Calculated properties

tetragonal BaPtAl$_6$ [P4/mmm], neutral platinum-on-aluminum antisite defect ($\mathrm{Pt_{Al}}$) (5-fold site), pure-element reservoirs, 32-atom supercell by MS1 (remark: doubtful: it includes the strain energy of another functional's geometry) => E$_{form}$ -1.78 eV
orthorhombic MgHf$_2$O$_5$ [Cmcm], (001) face, film thickness 15.5 Å by r2SCAN+rVV10 (remark: doubtful: it includes the strain energy of another functional's geometry) => surface energy per unit area 2.11 J/m2
trigonal Mg$_4$Au$_2$Ag$_3$ [P$\bar{3}$m1], neutral vacant gold site ($\mathrm{Va_{Au}}$), 36 atoms/cell by HSE06 hybrid DFT => electronic DOS in a window of about ±0.4 eV centered on the Fermi energy 0.253 states/eV per atom
monoclinic InWO$_4$F [C2/m], nitrogen on the oxygen site ($\mathrm{N_{O}}$) (site 1 of 3), 1/16 substitution by DFT (PBEsol) => total spin magnetic moment of the cell 1 μ_B, largest single-site spin moment (m$_{max}$) 0.564 μ_B
tetragonal TiV$_2$MoO$_{10}$ [P4] by DFT-LDA => calculated largest energy gap near the Fermi level 1.252 eV, calculated occupied-unoccupied gap 1.252 eV
tetragonal PtNiAl$_2$ [I$\bar{4}$m2], silver on the platinum site ($\mathrm{Ag_{Pt}}$), 1/9 substitution by r2SCAN meta-GGA => a-axis lattice constant 3.627 Å, unit cell dimension c 8.070 Å, ⟨d⟩ from the doped site to its 12 NNs 2.686 Å, relative change in volume per atom 0.522 %
trigonal GaAl$_5$ [P$\bar{3}$m1], (10$\bar{1}$0) face, film thickness 9.9 Å by r2SCAN+D3(BJ) => electronic DOS in a window of about ±0.2 eV centered on the Fermi energy 0.393 states/eV per atom
scheelite-type LuVO4 [I41/a], (101) surface, 9.0 Å film by r2SCAN meta-GGA => surface energy per unit area 1.12 J/m2
triclinic RaI$_4$ [P$\bar{1}$] by PET-MAD-S 1.6 (machine-learned potential) (remark: without LO-TO splitting) => maximum zone-center phonon frequency (no LO-TO splitting) 155 cm-1
orthorhombic Sn$_2$Ge$_3$C [Imm2], (100) face, film thickness 9.7 Å by DFT-LDA => EA 4.53 eV
PdCu4In [F-43m] by rev-vdW-DF2 => electronic DOS in a window of about ±0.4 eV centered on the Fermi energy 0.360 states/eV per atom
In3B2PAs4 [Imm2], (100) surface, 7.6 Å film by r2SCAN+D4 => work function 4.51 eV